DFT results

r2SCAN gives an O atom (bonded to 1 In, 1 Ga and 1 Zn; 2.74 Å from the defect) at an O vacancy holding one H (charge +1; as H on metal; the missing O was bonded to 1 In, 1 Ga and 1 Zn; nearest metals Ga at 2.0 Å, Zn at 2.0 Å, In at 2.5 Å, Zn at 3.2 Å and In at 3.4 Å) in amorphous InGaZnO4 (remark: such values missed their lab check; a learned potential made the glass) a quadrupole coupling C_Q of ¹⁷O of 5.33 MHz and a field-gradient asymmetry η of 0.61.